KGeSb (P6₃mc, hexagonal), temperature: 300, bands: hse06, carriers: electrons, doping: 19 by strained cells' levels (r2SCAN, without spin-orbit coupling) → conduction-band deformation potential 3.3 eV